DFT results

- MgZn<sub>3</sub>Se<sub>3</sub>Te [#38], +3% biaxial strain in (001), no Poisson relaxation: PBEsol (remark: doubtful) mean high-frequency relative permittivity 7.259, directionally averaged long-wavelength refractive index 2.694